Simulation summary

amorphous GaZnO_x (Ga/Zn = 1/1), Ga atom (with a share of the trapped electrons; neighbours O at 1.86, 1.87 and 1.89 Å; nearest metal Ga at 2.58 Å; 2.88 Å from the defect) at interstitial H (charge -1; as a hydroxyl; nearest metals Zn at 2.6 Å, Ga at 2.6 Å, Zn at 2.7 Å, Zn at 2.8 Å and Ga at 2.9 Å) by HSE06 on r2SCAN geometries (remark: such values missed their lab check; a learned potential made the glass; metals trap two of the electrons; the sign means little, as η is near 1) -> ⁷¹Ga quadrupole coupling C_Q (eQV_zz/h) 10.6 MHz, ηQ 0.88
low-density amorphous InGaZnO4 (5.24 g/cm³), Ga atom (neighbours O at 1.82, 1.83 and 1.85 Å; H at 1.59 Å; nearest metal Zn at 2.86 Å; 1.59 Å from the defect) at an O vacancy with one H 2.5 Å away (charge -1; as H on metal; the missing O was bonded to 1 In and 2 Zn; the metals nearest to the vacant site are Zn at 1.2 Å, In at 1.9 Å, Zn at 2.8 Å, Ga at 3.1 Å and Ga at 3.4 Å) by HSE06 on r2SCAN geometries (remark: such values missed their lab check; a learned potential made the glass; metals trap two of the electrons, and in HSE06 such forms are almost never as stable as charge +1) -> ⁷¹Ga quadrupole coupling C_Q (eQV_zz/h) 5.0 MHz, ηQ 0.18
amorphous-phase Ga2O3, Ga atom (bonded to 4 O; 3.04 Å from the defect) at interstitial H (charge -1; as H on metal; nearest metals Ga at 1.5 Å, Ga at 2.5 Å, Ga at 2.8 Å, Ga at 3.0 Å and Ga at 3.2 Å) by r2SCAN meta-GGA (remark: such values missed their lab check; a learned potential made the glass; usually not the lowest form at this charge; includes a lasting rearrangement of the glass) -> ⁷¹Ga quadrupole coupling C_Q (eQV_zz/h) -7.3 MHz, ηQ 0.50
amorphous In-Ga-Zn oxide (In:Ga:Zn = 1:3:6), Ga atom (bonded to 4 O at 1.84 to 1.89 Å), defect-free, quenched sample 7 by r2SCAN meta-GGA (remark: such values missed their lab check; a learned potential made the glass) -> ⁷¹Ga quadrupole coupling C_Q (eQV_zz/h) 16.8 MHz, ηQ 0.51